C12H12CrO6 (R3), at 1.5 GPa; HSE06+D3(BJ) (remark: without LO-TO splitting); highest zone-center phonon 3365 cm-1
Co4AgTi5 (P4/mmm); EAM (force field) (remark: doubtful: it relaxed to a cell whose proportions differ from the given one's by over 8%; without LO-TO splitting); highest zone-center phonon 296 cm-1
Cd3Be3S2Se4 (P3m1); SevenNet-0 (machine-learned potential) (remark: without LO-TO splitting); highest zone-center phonon 573 cm-1
TaAlN (P4/nmm); PET-OMat-S (machine-learned potential) (remark: without LO-TO splitting); highest zone-center phonon 635 cm-1
Cu2NiSn (P4/mmm); HISS (remark: without LO-TO splitting); highest zone-center phonon 220 cm-1
Rb2GeBr4 (I4/mmm); WC (remark: without LO-TO splitting); highest zone-center phonon 132 cm-1
NaIn3As2S2 (P-4m2); PBEsol (remark: without LO-TO splitting); highest zone-center phonon 285 cm-1
Lu8Fe2InGa5 (I4/mmm); PBEsol (remark: without LO-TO splitting); highest zone-center phonon 185 cm-1
ferruccite (NaBF4) (Cmcm), +1.2% uniaxial strain along [001]; PBEsol (remark: without LO-TO splitting); highest zone-center phonon 1088 cm-1
Zr2Ti3Ge4 (P21/c); PET-OMat-S (machine-learned potential) (remark: without LO-TO splitting); highest zone-center phonon 306 cm-1
AgCuCoSn (Pmmm); HSE06 (remark: without LO-TO splitting); highest zone-center phonon 208 cm-1
C4H3N3 (Pc), at 6 GPa; PET-OMat-S+D3(BJ) (machine-learned potential) (remark: without LO-TO splitting); highest zone-center phonon 3226 cm-1
CaSn2Bi2 (P63/mmc); PBEsol (remark: without LO-TO splitting); highest zone-center phonon 157 cm-1
Rb2PbSb2 (Ibam); SevenNet-0+D3(BJ) (machine-learned potential) (remark: without LO-TO splitting); highest zone-center phonon 121 cm-1
LuMn6Se8 (Fm-3m); r2SCAN (remark: not the ground state; without LO-TO splitting); highest zone-center phonon 223 cm-1
NpPt (Cmcm), +3% biaxial strain in the (001) plane; PET-OMat-S (machine-learned potential) (remark: without LO-TO splitting); highest zone-center phonon 120 cm-1